DFT results

| formula | space group | case | functional | remark | result |
|---|---|---|---|---|---|
| CaZn2Sb2 | P-3m1 | Sb vacancy | hybrid DFT (HSE06) | further charges may be stable | (+1/-1) level relative to the valence band maximum 0.31 eV; (+1/-1) level's depth below the conduction band minimum 0.20 eV; (-1/-2) level relative to the valence band maximum 0.37 eV; (-1/-2) level's depth below the conduction band minimum 0.13 eV |
| BaSr<sub>2</sub>ZnO<sub>4</sub>(001) surface | Cmcm, orthorhombic | top layer half a layer of BaZnO, then O | DFT (r2SCAN) | - | computed surface band gap 2.69 eV |
| Ba2GaGeN | P21/m | (001) surface, ending in Ba over Ge | r²SCAN+rVV10 | - | outward displacement of the outermost Ba atoms relative to the slab centre -0.08 Å |
| SrAg<sub>2</sub>GeF<sub>8</sub>(001) surface | P2/m, monoclinic | top layer 3 F, then SrGe, from the bulk band edges | hybrid DFT (HSE06) | - | electron affinity χ 3.8 eV |